* α-cristobalite SiO2(101) with 4.9 single silanols per nm², C atom (in C7H11Ru; bonded to H, 2 C and Ru) of the adsorbed product of the step O-H* + Ru(EtCp)(dmpd) → O-Ru(dmpd)* + EtCpH (dmpd = 2,4-dimethylpentadienyl), coverage 0.61 per nm²: PBEsol ΔSCF on r2SCAN+rVV10 geometries (remark: its lab check passed, but had no case like this; the product may have lower forms) core-level C 1s binding energy (from the vacuum level of the adsorbate-free surface, calibrated to one measured line) 290.66 eV
* hydroxylated α-Al2O3(0001), with 15.3 bridging OH per nm², C atom (in C2H6Al; bonded to 3 H and Al; C-Al 1.99 Å) of the adsorbed product of the step O-SiMe3* + Al2Me6 → O-Al2Me5* + SiMe4 (earlier: SiMe3(NMe2) binds at O-H and loses NMe2 as HNMe2), coverage 0.73 per nm²: HSE06 ΔSCF on r2SCAN+rVV10 geometries (remark: its lab check passed, but had no case like this; the product may have lower forms) core-level C 1s binding energy (from the vacuum level of the adsorbate-free surface, calibrated to one measured line) 287.71 eV